beta-Si3N4 (space group P63/m), interstitial O next to interstitial O, net spin 0 μB at charge -2 and 1 μB at charge -3, in a metastable form at charge -2; HSE06 (remark: a lower electronic state was found; one charge is never the lowest (negative U); the pair isn't bound at some charges; such barriers missed their lab check, and real ones can be far lower); classical capture barrier from the configuration-coordinate curves (electron capture at charge -2): 0.20 eV
Pd2Si (space group #189), Ti diffusing interstitially; r2SCAN; Bader charge of Ti (at the transition state): 1.46 e; magnetic moment of Ti (at the transition state): 0 μB; relaxation volume (at the transition state): 28.2 Å³; shortest Ti-Pd distance (at the transition state): 2.35 Å; shortest Ti-Si distance (at the transition state): 2.48 Å
bare bixbyite Y2O3(111), C atom (in C2H5S; bonded to 2 H, C and S) of reacted EtSH (split into C2H5S (on Y) and H (on O)), coverage 0.52 per nm²; HSE06 ΔSCF on r2SCAN+rVV10 geometries (remark: not checked against measurements; other products may be lower); core-level C 1s binding-energy shift (relative to C bonded to 2 H, C and S in gaseous EtSH): -1.33 eV
polar orthorhombic Hf0.5Zr0.5O2 (space group Pca2_1) with 12.5% of the cations replaced by Sc and 6.25% by Mo, cell and ions relaxed to zero stress, single Hf13Zr13Sc4Mo2O64 SQS cell; LDA (remark: not checked against measurements); calculated band gap (counting any defect levels): 1.75 eV